| Formula | System | Theory | Remark | Segregation energy relative to a substitutional site in bulk RuAl (negative = favorable segregation) [eV] |
|---|---|---|---|---|
| Zn substituting for Ru at the Σ5 (310)[001] symmetric tilt grain boundary in RuAl with the CsCl structure | replacing ruthenium 1.7 Å from the grain-boundary plane, one solute atom for every 0.84 nm² | DFT (r2SCAN) | not checked against measurements | 0.38 |